We ran vdW-DF3-opt1 on Al4 Cu1 Mo8 Nb2 Pt1 (space group #8) (remark: doubtful: it includes the strain energy of another functional's geometry) and found that its energy of mixing ΔE_mix (reference states: NbMo4CuAl2 and NbMo4PtAl2, both in space group Pm) is -9.637 meV atom⁻¹.